Calculated properties

Q: What does r²SCAN+rVV10 give for MoO2Cl2 adsorbed on a full inhibitor layer of isopropanol (bound by iPrOH → C3H7O* + ½ H2; 5.0 per nm²), less one molecule per cell, on TiN(100) (clean surface) (slab cell with a surface area of 1.78 nm²) (remark: it binds more strongly between the inhibitors)?
A: The shortest distance from the molecule's Cl to the surface's Ti is 2.55 Å, the shortest distance from the molecule's O to the surface's Ti is 1.79 Å, the height of the precursor's Mo above the undisturbed layer's top heavy atom is -0.8 Å and the net Bader charge of the adsorbed molecule is -1.22 e.

Q: What does r²SCAN+rVV10 give for TiCl4 adsorbed on a full inhibitor layer of (dimethylamino)trimethylsilane (bound by SiMe3(NMe2) + H* → SiC3H9* + C2H7N; 3.4 per nm²) on a-TiO2 with an OH site density of 4.1 sites/nm² (slab cell with a surface area of 1.46 nm²) (remark: one patch of a glass that a learned potential made)?
A: The shortest distance from the molecule's Cl to the surface's Ti is 2.54 Å, the shortest distance from the molecule's Ti to the surface's O is 1.99 Å, the height of the precursor's Ti above the undisturbed layer's top heavy atom is -3.3 Å and the net Bader charge of the adsorbed molecule is -0.19 e.